compound  case  theory  remark  result
reconstructed clean β-Si3N4(0001) surface after adsorption of 2.7 Cl/nm²  reaction HCl(g) → Cl(surface) + 1/2 H2(g), 1.50 nm² supercell  r2SCAN+rVV10  not checked against measurements; a rebuilt layer, which a real surface needn't reach; its edge-sharing tetrahedra may be unusually reactive  mean energy of reaction for building up this coverage from zero -1.39 eV
initially clean Si(100)-p(2×2) with buckled dimers after adsorption of 10.2 S atoms per nm²  reaction 1/2 S2(g) → S(surface), 1.18 nm² supercell  HSE06//r2SCAN+rVV10  r2SCAN+rVV10 missed its lab check on metals; a rebuilt layer, which a real surface needn't reach  mean energy of reaction for building up this coverage from zero -2.12 eV; interval-averaged reaction energy (coverage from 6.8/nm² to the current coverage) -1.67 eV
initially bare tetragonal SrTiO3(001), TiO2-ended, after replacing 0.8 O per nm² by 2 Br each  reaction O(surface) + 2 HBr(g) → 2 Br(surface) + H2O(g), 1.21 nm² cell  RPBE//r2SCAN+rVV10  not checked against measurements  mean energy of reaction for building up this coverage from zero -1.59 eV
initially bare hexagonal La2O3(0001), after replacing 5.8 O per nm² by 2 F each  reaction O(surface) + 2 HF(g) → 2 F(surface) + H2O(g), 1.20 nm² cell  RPBE//r2SCAN+rVV10  not checked against measurements; a rebuilt layer, which a real surface needn't reach; the slab may be too thin  mean energy of reaction for building up this coverage from zero -2.89 eV; interval-averaged reaction energy (coverage from 3.3/nm² to the current coverage) -2.75 eV
GaN(10-10) with one OH on each top Ga and one H on each top N, after 6.1 OH per nm² are replaced by Br  reaction OH(surface) + HBr(g) → Br(surface) + H2O(g), 0.99 nm² supercell  r2SCAN+rVV10  not checked against measurements  mean energy of reaction for building up this coverage from zero -0.41 eV; interval-averaged reaction energy (coverage from 4.1/nm² to the current coverage) -0.13 eV
initially bare 4H-SiC(11-20) after adsorption of 3.7 HF per nm²  reaction HF(g) → HF(surface, split or whole), 1.07 nm² supercell  HSE06//r2SCAN+rVV10  r2SCAN+rVV10 missed its lab check on metals  mean energy of reaction for building up this coverage from zero -3.87 eV; interval-averaged reaction energy (coverage from 0.9/nm² to the current coverage) -3.92 eV
initially bare W(100), after adsorbing 5.0 F per nm²  reaction 1/2 F2(g) → F(surface), 0.80 nm² cell  r2SCAN+rVV10  this method missed its lab check; r2SCAN+rVV10's magnetism here may be an artefact  mean energy of reaction for building up this coverage from zero -4.79 eV; interval-averaged reaction energy (coverage from 2.5/nm² to the current coverage) -4.79 eV
initially bare α-Al2O3(1-102), after replacing 0.8 O per nm² by S  reaction O(surface) + 1/2 S2(g) → S(surface) + 1/2 O2(g), 1.22 nm² supercell  HSE06//r2SCAN+rVV10  not checked against measurements  mean energy of reaction for building up this coverage from zero 2.24 eV
Ir(100) surface carrying 3.4 adsorbed bromine atoms per nm², with no termination before adsorption  reaction 1/2 Br2(g) → Br(surface), 1.18 nm² supercell  rev-vdW-DF2//r2SCAN+rVV10  r2SCAN+rVV10 missed its lab check  mean energy of reaction for building up this coverage from zero -2.01 eV; interval-averaged reaction energy (coverage from 0.9/nm² to the current coverage) -2.00 eV
Nb(110) surface carrying 4.3 adsorbed fluorine atoms per nm², with no termination before adsorption  reaction F(g) → F(surface), 0.92 nm² supercell  RPBE//r2SCAN+rVV10  r2SCAN+rVV10 missed its lab check  mean energy of reaction for building up this coverage from zero -5.36 eV
diamond(111), with one H on each top C atom, after adsorbing 2.3 HF per nm²  reaction HF(g) → HF(surface, split or whole), 0.88 nm² supercell  HSE06//r2SCAN+rVV10  r2SCAN+rVV10 missed its lab check on metals; a rebuilt layer, which a real surface needn't reach  mean energy of reaction for building up this coverage from zero 1.34 eV; interval-averaged reaction energy (coverage from 1.1/nm² to the current coverage) -0.27 eV
initially bare MgO(100) in which 8.5 O per nm² have been substituted by S  reaction O(surface) + 1/2 S2(g) → S(surface) + 1/2 O2(g), 1.41 nm² supercell  RPBE//r2SCAN+rVV10  not checked against measurements; a rebuilt layer, which a real surface needn't reach  mean energy of reaction for building up this coverage from zero 2.24 eV
chlorine-modified α-quartz SiO2(0001), obtained from the bare siloxane-terminated surface by replacing 0.7 O/nm² with 2 Cl apiece  reaction O(surface) + 2 HCl(g) → 2 Cl(surface) + H2O(g), 1.44 nm² supercell  RPBE//r2SCAN+rVV10  not checked against measurements; a rebuilt layer, which a real surface needn't reach  mean energy of reaction for building up this coverage from zero -0.65 eV
rearranged bare monoclinic ZrO2(001) after adsorption of 5.6 HF/nm²  reaction HF(g) → HF(surface, split or whole), 1.07 nm² supercell  RPBE//r2SCAN+rVV10  not checked against measurements; a rebuilt layer, which a real surface needn't reach  mean energy of reaction for building up this coverage from zero -1.37 eV; interval-averaged reaction energy (coverage from 2.8/nm² to the current coverage) -1.13 eV
initially clean rutile TiO2(110) with 7.8 adsorbed HBr molecules per nm²  reaction HBr(g) → HBr(surface, split or whole), 1.15 nm² supercell  rev-vdW-DF2//r2SCAN+rVV10  not checked against measurements; a rebuilt layer, which a real surface needn't reach; sensitive to the slab's thickness  mean energy of reaction for building up this coverage from zero -0.74 eV; interval-averaged reaction energy (coverage from 5.2/nm² to the current coverage) -0.28 eV
O/H:Ge(100)-(2×1) (one H on every dimer atom, 6.3 O nm⁻²)  reaction H2O(g) → O(surface) + H2(g), 1.28 nm² supercell  (RPA+rSE)@PBEsol//r2SCAN+rVV10  r2SCAN+rVV10 missed its lab check on metals; a rebuilt layer, which a real surface needn't reach  mean energy of reaction for building up this coverage from zero -0.46 eV
surface obtained from bare rutile SnO2(110) by removing 0.8 O per nm² and incorporating 2 Br for every O lost  reaction O(surface) + 2 HBr(g) → 2 Br(surface) + H2O(g), 1.29 nm² supercell  RPBE//r2SCAN+rVV10  not checked against measurements; sensitive to the slab's thickness  mean energy of reaction for building up this coverage from zero -1.53 eV
initially bare ZrN(100), after adsorbing 4.8 H per nm²  reaction H(g) → H(surface), 0.84 nm² cell  RPBE//r2SCAN+rVV10  not checked against measurements; a rebuilt layer, which a real surface needn't reach  mean energy of reaction for building up this coverage from zero -2.17 eV
Mo(211) surface carrying 12.4 adsorbed sulfur atoms per nm², with no termination before adsorption  reaction S(g) → S(surface), 0.97 nm² supercell  RPBE//r2SCAN+rVV10  r2SCAN+rVV10 missed its lab check; a rebuilt layer, which a real surface needn't reach; r2SCAN+rVV10's magnetism here may be an artefact  mean energy of reaction for building up this coverage from zero -4.61 eV
cubic TaN(100) + 5.2 O/nm² (adsorbed on the bare surface)  reaction H2O(g) → O(surface) + H2(g), 0.77 nm² supercell  rev-vdW-DF2//r2SCAN+rVV10  not checked against measurements; a rebuilt layer, which a real surface needn't reach; the starting surface has a lower form  mean energy of reaction for building up this coverage from zero -1.55 eV
initially bare rutile GeO2(110), after replacing 3.7 O per nm² by S  reaction O(surface) + 1/2 S2(g) → S(surface) + 1/2 O2(g), 1.07 nm² supercell  rev-vdW-DF2//r2SCAN+rVV10  not checked against measurements; a rebuilt layer, which a real surface needn't reach; sensitive to the slab's thickness  mean energy of reaction for building up this coverage from zero 1.74 eV
initially bare InP(110), after adsorbing 12.2 H per nm²  reaction 1/2 H2(g) → H(surface), 1.47 nm² cell  RPBE//r2SCAN+rVV10  r2SCAN+rVV10 missed its lab check on metals; a rebuilt layer, which a real surface needn't reach  interval-averaged reaction energy (coverage from 10.9/nm² to the current coverage) 0.39 eV
Rh(111) surface carrying 16.1 adsorbed chlorine atoms per nm², with no termination before adsorption  reaction Cl(g) → Cl(surface), 0.75 nm² supercell  rev-vdW-DF2//r2SCAN+rVV10  r2SCAN+rVV10 missed its lab check; a rebuilt layer, which a real surface needn't reach; r2SCAN+rVV10's magnetism here may be an artefact  mean energy of reaction for building up this coverage from zero -2.61 eV
initially bare Ru(0001), after adsorbing 7.9 I per nm²  reaction 1/2 I2(g) → I(surface), 0.76 nm² cell  RPBE//r2SCAN+rVV10  r2SCAN+rVV10 missed its lab check  mean energy of reaction for building up this coverage from zero -0.94 eV; interval-averaged reaction energy (coverage from 5.3/nm² to the current coverage) 0.84 eV
clean CoSi2(111) (Si-Co-Si trilayer at the surface) after uptake of 8.2 O/nm²  reaction O(g) → O(surface), 1.10 nm² supercell  RPBE//r2SCAN+rVV10  not checked against measurements; a rebuilt layer, which a real surface needn't reach  mean energy of reaction for building up this coverage from zero -6.12 eV
TiSi2(C54)(001), rearranged from the bare surface, at 3.8 adsorbed O per nm²  reaction H2O(g) → O(surface) + H2(g), 1.57 nm² supercell  r2SCAN+rVV10  not checked against measurements; a rebuilt layer, which a real surface needn't reach  mean energy of reaction for building up this coverage from zero -1.76 eV
initially bare TiN(100), after adsorbing 8.4 S per nm²  reaction H2S(g) → S(surface) + H2(g), 0.71 nm² cell  r2SCAN+rVV10  not checked against measurements; a rebuilt layer, which a real surface needn't reach; the slab may be too thin  mean energy of reaction for building up this coverage from zero -0.59 eV
initially bare α-MoO3(010), after replacing 5.4 O per nm² by S  reaction O(surface) + H2S(g) → S(surface) + H2O(g), 1.29 nm² supercell  RPBE//r2SCAN+rVV10  not checked against measurements; the slab may be too thin  mean energy of reaction for building up this coverage from zero 0.08 eV; interval-averaged reaction energy (coverage from 3.1/nm² to the current coverage) 0.10 eV